DFT results

MnScO3 (space group R3, rhombohedral)
functional: r²SCAN+U
mean atomic volume: 11 A^3/atom

Bi2CoFeO6 (space group Pmn2_1, orthorhombic)
functional: r²SCAN+U
magnetization M: 0.0 μB/atom

GdPt2Cd5 (space group Pmmn, orthorhombic)
functional: DFT-r2SCAN
maximum atomic magnetic moment μ_max: 7.06 Bohr magnetons
magnetisation μ_0M: 0.00 T
modulus of the electron spin polarization P(E_F): 0.0 %
E(lowest non-FM order) − E(FM): -9 meV per magnetic atom

NaBe2H5 (space group P321, trigonal)
functional: DFT-r2SCAN
calculated energy gap: 5.2 eV

Rb2CuAuI6 (space group C2/m, monoclinic)
functional: DFT-HSE06
calculated smallest direct band-gap energy E_g,dir: 1.10 eV

Cs6Fe4O9 (space group C2, monoclinic)
functional: DFT-r2SCAN
mean atomic volume: 21 A^3/atom

iron orthovanadate (FeVO4) (space group F-43m, cubic)
functional: r²SCAN+U
calculated smallest direct band-gap energy E_g,dir: 2.85 eV
experiment: FeVO4 (P-1): optical gap = 2.1 eV

CrNi (space group P4/mmm, tetragonal)
functional: DFT-PBE
magnetization M: 0.0 μB/atom

Li5GaO4 (space group Pmmn), start: r²SCAN
functional: G0W0@r²SCAN
minimum over k of E_c(k) − E_v(k) in r2SCAN-based G0W0: 7.06 eV
smallest vertical gap minus band gap by single-shot GW on r2SCAN orbitals: 0.00 eV

Mg2SnS4 (space group I-42m, tetragonal)
functional: DFT-r2SCAN
ΔH_f: -1.1 eV/atom

CsCdSb (space group Cmcm, orthorhombic)
functional: r²SCAN+rVV10
magnetization M: 0.0 μB/atom

PaNS (space group P4/nmm)
functional: DFT-r2SCAN
mean atomic volume: 16 A^3/atom